Formula, Symmetry, Case, observed, Method, Remark, Specific surface energy [J m⁻²]
MoSn2, P6222, "(0001)-oriented surface, 9.8 Å thick film", -, MACE-MPA-0 (machine-learned potential), -, 0.8
ZnGeN2, R3m, "(11-20)-oriented surface, 6.4 Å thick film", -, PET-OMat-S+D3(BJ) (machine-learned potential), -, 1.5
TiWO5, Pmn21, "(1 0 0)-oriented surface, 5.7 Å thick film", -, PET-OMAD-S (machine-learned potential), -, 0.7
W, -, "(1 1 1)-oriented surface, 3.6 Å thick film", W (Im-3m): mean surface energy 2.9 J/m² (crystal-vapor), DFT (PBE), doubtful: it includes the strain energy of another functional's geometry, 3.5
TaMoN2, P3m1, "(11-20)-oriented surface, 6.1 Å thick film", -, DFT (PBE), doubtful: it includes the strain energy of another functional's geometry, 1.2
LiZnSb, P63mc, "(11-20) surface, 6.5 Å film", -, DFT-LDA, -, 0.6
rock salt MgSe, -, "(0 0 1)-oriented surface, 8.2 Å thick film", -, PET-MAD-S 1.6 (machine-learned potential), -, 0.4
ordered Ga0.5Sc0.5N, R3m, "(11-20)-oriented surface, 6.6 Å thick film", -, MACE-MPA-0 (machine-learned potential), -, 1.2
TiN, -, "(1 1 0)-oriented surface, 10.5 Å thick film", -, DFT (PBE), -, 2.7
ordered NiGe0.5Si0.5, Pmc21, "(0 1 0)-oriented surface, 5.8 Å thick film", -, DFT (PBEsol), doubtful: it includes the strain energy of another functional's geometry, 2.2
MgCd2SeTe2, P3m1, "(11-20)-oriented surface, 6.7 Å thick film", -, PBEsol+D3, doubtful: it includes the strain energy of another functional's geometry, 0.5
Nb2RuPt, P4/mmm, "(1 1 0)-oriented surface, 4.0 Å thick film", -, r2SCAN meta-GGA, -, 2.4
Li2ScInO4, I-4m2, "(1 0 0)-oriented surface, 10.6 Å thick film", -, SevenNet-0 (machine-learned potential), -, 0.7
ordered Sn0.5Ge0.5Te, C2/m, "(11-20)-oriented surface, 6.5 Å thick film", -, DFT (PBEsol), "doubtful: the cells may differ in a second way, such as a distortion that only some of them made, so their differences needn't come from the stated change", 0.5
Cu3Sn, P63/mmc, "(0001)-oriented surface, 4.2 Å thick film", -, DFT-LDA, doubtful: it includes the strain energy of another functional's geometry, 1.6
rutile VO2, P42/mnm, "(001) surface, 5.6 Å film", -, PET-OMat-S (machine-learned potential), -, 1.2
scheelite-type AgReO4, -, "(0 0 1)-oriented surface, 11.6 Å thick film", -, SevenNet-0+D3(BJ) (machine-learned potential), -, 0.4
Al2PSb, R3m, "(11-20) surface, 4.1 Å film", -, DFT (PBE), -, 0.5
Ag2PdSn, Pmmn, "(100) surface, 9.3 Å film", -, DFT (PBE), doubtful: it includes the strain energy of another functional's geometry, 0.5
PtNiSi, P3m1, "(11-20) surface, 5.8 Å film", -, PET-OMat-S (machine-learned potential), -, 1.6
cubic ZrN, -, "(0 0 1)-oriented surface, 20.5 Å thick film", -, PET-OMAD-S (machine-learned potential), -, 1.4
GeSiN2O, Cc, "(010) surface, 11.3 Å film", -, SevenNet-l3i5 (machine-learned potential), -, 1.8
MnP-type PdGe, Pnma, "(0 1 0)-oriented surface, 5.4 Å thick film", -, DFT (PBE), doubtful: it includes the strain energy of another functional's geometry, 1.1
4H hexagonal Ag, -, "(0001)-oriented surface, 7.1 Å thick film", Ag (Fm-3m): mean surface energy 1.14 J/m² (crystal-vapour), MS2, doubtful: it includes the strain energy of another functional's geometry, 1.0